According to HSE06, monoclinic Bi1 Cl1 F3 Rb1 in C2/m, monoclinic has a computed VBM–CBM gap of 5.31 eV.
According to r2SCAN, orthorhombic Dy2 Ge5 Ir3 in Ibam, orthorhombic has an occupation n_5d per Dy atom of 2.2, an occupied Dy 5d band centre relative to EF of -2.98 eV, an occupation n_5d per Ir atom of 8.1, an occupied Ir 5d band centre relative to EF of -3.38 eV, an occupation n_4s per Ge atom of 1.4 and an occupied Ge 4s band centre relative to EF of -9.42 eV.
According to r2SCAN, orthorhombic Rh2 Sc7 Se2 in Imm2, orthorhombic has a L* (CIELAB colour) of 70, an a* value of 5, a b* coordinate in CIELAB colour space of 7 and a CIELAB chroma of 8.
At the r2SCAN+U shifted to the HSE06 gap level, triclinic Fe2 Li6 O7 in P1̄, triclinic shows a computed absorption onset relative to the band gap of 0.20 eV, a photon energy at which the direct absorption coefficient reaches 10 μm⁻¹ of 3.26 eV, a direct absorption coefficient at 589 nm of 0.00 per μm and an ideal solar cell efficiency η (thickness L = 0.5 μm, direct absorption) of 7.0 %.
According to r2SCAN, tetragonal In1 Mn2 Ni9 in P4/mmm, tetragonal has an occupation n_5p per In atom of 2.6 and an occupied In 5p band centre relative to EF of -4.10 eV.
At the r2SCAN+U level, Sr12Mn6O23 in P-1 shows an occupation n_3d per Mn atom of 4.8, a centroid of the occupied Mn 3d PDOS (E_VBM = 0) of -3.87 eV, an occupation n_2p per O atom of 5.2 and a centroid of the occupied O 2p PDOS (E_VBM = 0) of -2.17 eV.
According to r2SCAN, Ti(SO4)2 in R3 has an electron effective mass in the ab plane of 16 m_0 and an effective mass of electrons along the crystallographic c axis of 13 m_0.
At the r2SCAN level, Zr3Rh4In in Pmma shows an absorptive part ε2 of the interband dielectric function averaged from 800 to 2500 nm of 33.
According to r2SCAN+rVV10, triclinic C₁₈H₃₆La₂O₁₈S₆ in P1̄, triclinic has a valence-band separation Ev1 − Ev2 of 0.06 eV.
According to r2SCAN, tetragonal Cu1 Fe1 Si2 Y1 in I4̄m2, tetragonal has a DOS at the Fermi level of 0.41 per eV per atom.
At the r2SCAN level, monoclinic C3 Hf4 In3 Nb2 in C2/c, monoclinic shows a distance between the nearest niobium and carbon atoms of 2.19 Å, a distance between the nearest hafnium and carbon atoms of 2.25 Å and a distance between the nearest hafnium and indium atoms of 3.08 Å.
At the r2SCAN level, triclinic Cu1 O8 P2 Zn2 in P1̄, triclinic shows a hydrostatic pressure coefficient of the energy gap of 15.8 meV/GPa, a computed slope of Eg versus the natural logarithm of volume of -1.45 eV, a computed dE_g^dir/d ln V of -1.33 eV, a logarithmic volume derivative of the magnetic moment of 0.02 and a bulk modulus of 91.8 GPa.
According to r2SCAN+rVV10, tetragonal Br6 Na2 Pa1 in P4₂/mnm, tetragonal has a m*_DOS (electrons) of 21 m_0, a Nc at 300 K of 2.4e+21 cm⁻³, an energy separation to the next conduction band of the same spin of 0.00 eV, an exchange splitting between the conduction band minima of the two spin channels of 0.37 eV, a density-of-states mass md* for holes of 23 m_0 and a Nv at 300 K of 2.8e+21 cm⁻³.
At the r2SCAN level, Fe3Al4 in I4/mmm shows an occupation n_3d per Fe atom of 7.0, an occupied Fe 3d band centre relative to EF of -2.08 eV, an occupation n_3p per Al atom of 2.3 and an occupied Al 3p band centre relative to EF of -4.16 eV.
At the r2SCAN level, orthorhombic Ga3 Hf3 Ru1 in Cmcm, orthorhombic shows an interband imaginary permittivity ε″ at 0.5 eV of 72, an interband imaginary permittivity ε″ at 0.75 eV of 45, an interband imaginary permittivity ε″ at 1 eV of 31, an interband imaginary permittivity ε″ at 1.25 eV of 25, an interband imaginary permittivity ε″ at 1.5 eV of 22 and an interband imaginary permittivity ε″ at 2 eV of 17.
At the r2SCAN level, trigonal Ba1 Nb2 O8 Zr1 in P3̄m1, trigonal shows a Pugh ratio (K/G) of 2.81, a longitudinal acoustic velocity of 4.83 km/s, a transverse elastic wave velocity vt of 2.38 km/s, an average elastic wave velocity vm of 2.67 km/s, a T_Debye of 302 K and a theoretical minimum κL of 0.77 W/mK.
At the r2SCAN+rVV10 level, rhombohedral Cl2 H1 La1 in R3m, rhombohedral shows a centroid of the occupied Cl 3p PDOS (E_VBM = 0) of -1.68 eV.
At the r2SCAN+rVV10 level, orthorhombic Cl2 Cu1 I2 Rb2 in Cmce, orthorhombic shows a formation energy of -1.39 eV atom⁻¹.
According to r2SCAN+U, monoclinic Co₂As₂O₇ (cobalt pyroarsenate) in Cm, monoclinic has a conduction-band effective mass at 14° from [101̄] of 0.36 m_0, an electron effective mass along b of 0.41 m_0 and a conduction-band effective mass at 4° from [101] of 0.42 m_0.
At the r2SCAN+rVV10 level, rhombohedral Ac3 K4 Pu1 S8 in R3̄m, rhombohedral shows a computed energy gap including spin-orbit interaction of 0.85 eV.
At the r2SCAN level, HfTi4Fe5 in P4/mmm shows a volume of 13.2 A^3/atom.
According to HSE06, orthorhombic Au1 Cu1 Rb1 Se2 in Cmme, orthorhombic has a computed VBM–CBM gap of 0.00 eV.
According to r2SCAN+rVV10, monoclinic B1 F5 Pd1 in C2/c, monoclinic has a C44 of 15.6 GPa, a C55 of 24.8 GPa, a C66 of 4.1 GPa, a C15 of -0.9 GPa, a C25 of -5.2 GPa and a C35 of -29.9 GPa.
At the r2SCAN level, SrPd2Ag4 in I4/mmm shows a ratio of absorption cross-section to particle volume for a small sphere suspended in water at wavelengths of 400 to 700 nm of 26 μm²/μm³ and a ratio of absorption cross-section to particle volume for a small sphere suspended in water at wavelengths of 700 to 1350 nm of 5.0 μm²/μm³.
According to r2SCAN, monoclinic Fe1 Ru1 Te4 in P2/m, monoclinic has a conduction-band effective mass at 6° from [101̄] of 0.79 m_0, an electron effective mass along b of 1.8 m_0 and a conduction-band effective mass at 4° from [101] of 2.6 m_0.
According to r2SCAN shifted to the HSE06 gap, ZrTi2Pd4Sb4 in I-42m has a refractive index perpendicular to the c axis at 589 nm of 5.60 and a real part of the refractive index for E ∥ c at 589 nm of 4.79.
According to r2SCAN, monoclinic C3 Lu2 Mo2 in C2/m, monoclinic has a real part of the dielectric constant at a wavelength of 633 nm of 4.9 and an ε2 at 633 nm of 15.
At the r2SCAN level, monoclinic Br1 F6 K3 in P2₁/c, monoclinic shows a volume of 19.2 A^3/atom.
According to r2SCAN, orthorhombic Be1 Fe1 Si1 in Fdd2, orthorhombic has a conduction-band effective mass of 2.70 m_0.
According to r2SCAN, rhombohedral In2 Mg2 Sr1 Zn2 in R3̄m, rhombohedral has a Sr 4d partial density of states at the Fermi level per eV per Sr atom of 0.56, a Zn 3d partial density of states at the Fermi level per eV per Zn atom of 0.007, an In 5s partial density of states at the Fermi level per eV per In atom of 0.013 and an In 5p partial density of states at the Fermi level per eV per In atom of 0.32.
At the r2SCAN level, tetragonal Al1 Fe4 Ir2 Si1 in P4̄m2, tetragonal shows a real part of the dielectric constant at a wavelength of 633 nm of -0.72 and an ε2 at 633 nm of 34.
According to r2SCAN+rVV10, C5H10N2O8Zn in P-1 has an occupation n_2p per N atom of 3.4, a centroid of the occupied N 2p PDOS (E_VBM = 0) of -4.71 eV, an occupation n_1s per H atom of 0.4, a centroid of the occupied H 1s PDOS (E_VBM = 0) of -6.66 eV, an occupation n_3d per Zn atom of 10 and a centroid of the occupied Zn 3d PDOS (E_VBM = 0) of -3.37 eV.